formula; case; method; remark; result
quartz-type GeO2; antimony at the germanium position (SbGe); r²SCAN; -; "Bader charge of the Sb atom in charge state +1 2.98 e; Bader charge of the Sb atom in charge state -1 2.06 e"
an isolated pair of neutral Sr and W atoms; lowest electronic state found; scalar-relativistic r2SCAN; -; "highest occupied orbital eigenvalue ε_H at 1.4 Å -3.57 eV; highest occupied orbital eigenvalue ε_H at 1.5 Å -3.71 eV; highest occupied orbital eigenvalue ε_H at 1.6 Å -3.56 eV; highest occupied orbital eigenvalue ε_H at 1.8 Å -3.29 eV; highest occupied orbital eigenvalue ε_H at 2 Å -3.34 eV; highest occupied orbital eigenvalue ε_H at 2.2 Å -3.01 eV"
low-density amorphous InGaZnO4 (4.75 g/cm³); "O atom (bonded to 2 In and 1 Zn; 2.74 Å from the defect) at an O vacancy holding one H (charge +1; as H on metal; the missing O was bonded to 2 In and 1 Zn; nearest metals In at 1.7 Å, In at 2.4 Å, Ga at 3.1 Å, Zn at 3.3 Å and In at 3.6 Å)"; r²SCAN; "not checked against measurements; a learned potential made the glass; without the cell's charged background, about 0.2 eV higher per unit of positive charge; with the core hole its sign may differ"; "O 1s binding energy shift in the initial-state approximation, relative to the O mean in the pristine film -0.02 eV; initial-state contribution to the O 1s binding energy shift, referenced to the same atom with no defect present 0.35 eV"
the reaction SiF* → F* + Si* on Si-terminated tetragonal WSi2(112); -; harmonic transition-state theory on rev-vdW-DF2; "this method missed its lab check on barriers; the surface itself rearranges"; "log10 k_fwd (s⁻¹) at 200 °C 5.9; log10 k_fwd (s⁻¹) at 300 °C 7.1; log10 k_fwd (s⁻¹) at 400 °C 8.0; log10 of the reverse reaction rate per site in s⁻¹ at unit coverages and 300 °C 1.3"
gaseous FeCl3; name: iron trichloride; binary-encounter-Bethe (BEB) theory on Hartree-Fock orbitals with an ωB97M-V threshold; "not checked against measurements; Hartree-Fock's electronic state may differ from DFT's"; "peak value of the total electron ionisation cross-section Q_ion 11.4 Å²; peak position of the electron-impact ionization cross section 74 eV"
molecular N2 trapped interstitially in an amorphous In/Ga/Zn oxide, In:Ga:Zn = 2:2:1; site: beside a void, form at q = 0: N2 molecule, metal bonds: none on either N, E_C − E_F = 0 eV, reference: N2(g); r²SCAN; "a learned potential made the glass; not checked against measurements; without dispersion; one site in one model"; E_f (q = 0) 1.00 eV
non-crystalline In–Ga–Zn oxide with [In]:[Ga]:[Zn] = 2:1:2; "O atom (bonded to 2 In and 1 Zn; 3.60 Å from the defect) at an O vacancy holding one H (charge +1; as H on metal; the missing O was bonded to 2 In and 2 Zn; nearest metals In at 2.1 Å, In at 2.3 Å, Zn at 2.5 Å, Zn at 3.1 Å and In at 3.7 Å)"; HSE06 on r2SCAN geometries; "such values missed their lab check; a learned potential made the glass; the sign means little, as η is near 1"; C_Q (e²qQ/h) of ¹⁷O 4.37 MHz
pristine Cu(111); Cl atom (bonded to 3 Cu of the surface) of reacted SiMeCl3 (split into CH3Cl2Si (on Cu) and Cl (on Cu)), areal coverage of 1.14 per square nanometer; RPBE ΔSCF on r2SCAN+rVV10 geometries; "its lab check passed, but had no case like this; other products may be lower"; Cl 2p3/2 core-electron binding energy (CEBE) from E_F on a scale anchored to one measured line 198.35 eV